DFT results

compound  symmetry  case  functional  remark  total magnetic moment per atom [μ_B/atom]
Mn3FePd2Ni6  Pmm2  -  PBEsol  -  1.37
RbMgCrCl6  P312  -  M08-HX  -  0.33
D019 WCo3  P63/mmc  -2.4% biaxial strain in the (0001) plane  HSE06  -  0.63
LuNi2O6Ta  R3, #146  -  r²SCAN  -  0.00
Cr2Ge2Th  I4/mmm, #139  at 7.5 GPa  optB86b-vdW  -  0.00
Mn3Hg3S4Te2  P3m1  on the lattice of Zn3Hg3S4Te2  HSE06  -  1.25
Cu2MnZn  P4/mmm, #123  -1% biaxial strain in the (001) plane  BEEF-vdW  -  0.00
CoCu2GaSe4  Fmm2, #42  spins parallel  vdW-DF2  -  0.28
CoGaNiTa  P4/nmm, #129  -  HSE12s  -  0.40
S4Se2VZr2  P3m1, #156  at 6 GPa  HSE06+D3(BJ)  -  0.11
FeIr3  Pm-3m  on the lattice of UIr3  TM  -  0.93
CoNb  R-3m, #166  -  HISS  -  0.87
Co12TaTi3  Immm, #71  at 1.5 GPa  r²SCAN  doubtful  0.89
Fe2Si  P-3m1  +0.8% uniaxial strain along [0001]  LDA+SOC  -  0.64
F34Fe7Sn7  C2/m, #12  on the lattice of Fe7Pb7F34  r²SCAN  -  0.71
Br4CsF2RbV  I-4m2, #119  -  WC  -  0.11